DFT results

orthorhombic Mo3Fe3Ge2 (No. 47), -4.5% strain applied along the [100] axis / rSCAN / near-Fermi-level density of states (DOS, window half-width ≈ 0.2 eV) 0.650 states/eV per atom / spin polarisation near the Fermi level 3.49 % / largest atomic spin magnetic moment 2.769 μB
monoclinic TaNbC2 (No. 12), C2/m ordered phase / revPBE (remark: doubtful: it includes the strain energy of another functional's geometry) / total energy with respect to the Cm-ordered phase 0.613 meV per atom
As2S3, freestanding sheet / PBE+D3 / valence band maximum below the vacuum level 5.65 eV
TiS (P63/mmc), +3% uniaxial strain along [11-20], other dimensions held / DFT-PBEsol / average nearest-neighbor distance 2.462 Å / minimum first-shell coordination distance d_min of Ti 2.462 Å / maximum distance from Ti to its first-shell neighbors 2.476 Å
HfV2TiSi8 (Cm), +0.5% biaxial strain in the (001) plane / DFT-r2SCAN / a-axis length 13.63 Å / lattice parameter b 3.524 Å / lattice parameter c 7.070 Å / density 5.407 g/cm^3 / average nearest-neighbor distance 2.474 Å / minimum first-shell coordination distance d_min of Si 2.364 Å
monoclinic SrFe2Bi2 (No. 6) / DFT-PBE / V/N 24.9 Å3/atom
CaPbZr2O6 (Pmm2) / MACE-MPA-0 (machine-learned potential) (remark: without LO-TO splitting) / maximum zone-center phonon frequency (no LO-TO splitting) 713 cm^-1
monoclinic In10GaGe (No. 5) / PET-OMAD-S (machine-learned potential) / E_form 0.06 eV per atom
orthorhombic InAlO3 (No. 74) / DFT-r2SCAN / electron effective mass m* 0.31 m0
AuCu3-type YPt3 / DFT (LDA) / near-Fermi-level density of states (DOS, window half-width ≈ 0.2 eV) 0.663 states/eV per atom / Fermi velocity averaged over the Fermi surface 4.160 10⁵ m/s
trigonal SnWS2Se2 (No. 156) / rev-vdW-DF2 / near-Fermi-level density of states (DOS, window half-width ≈ 0.2 eV) 0.246 states/eV per atom
rhombohedral NiO (No. 166) / DFT-HSE06 / largest atomic spin magnetic moment 1.643 μB [experiment: ordered moment 2 μB (rhombohedral, for Ni, neutron diffraction)]